| Formula | Case | Method | Remark | Log10 of the rate of crossing the barrier in s⁻¹ (from the gas at 1 Torr, per free site, 25 °C) | Log10 of the rate of crossing the barrier in s⁻¹ (from the gas at 1 Torr, per free site, 250 °C) | Log10 of the rate of crossing the barrier in s⁻¹ (from the gas at 1 Torr, per free site, 600 °C) | Log10 of the rate constant of crossing the barrier in s⁻¹ (from the adsorbed state, 25 °C) | Log10 of the rate constant of crossing the barrier in s⁻¹ (from the adsorbed state, 250 °C) |
|---|---|---|---|---|---|---|---|---|
| (101) face of low cristobalite (SiO2) bearing 4.9 Cl atoms per nm² | etch step (*O)3SiCl + HCl(g) → (*O)2SiCl2 + *OH (HCl breaking the Si-O back bond), A_cell = 1.63 nm² | transition-state theory on HSE06-D3(BJ)//r2SCAN+rVV10 | r2SCAN+rVV10 missed its lab check on barriers | -24.4 | -13.1 | -7.0 | -18.1 | -5.7 |